Calculated properties

Crystal  Space group  Functional  Mass per unit volume [g/cc]  E_hull (compound itself excluded from the hull) [meV/atom]  Cohesive energy per atom [eV atom⁻¹]
RuGa2  Fddd  DFT-r2SCAN  9.51  -64  4.42